Simulation summary

According to DFT (PBEsol), MnFePd<sub>3</sub>Co<sub>3</sub> [Amm2] has a volume of 12.6 Å³ per atom.
According to DFT (PBE), MgCdSe<sub>2</sub> [P3m1] has a volume of 28.2 Å³ per atom.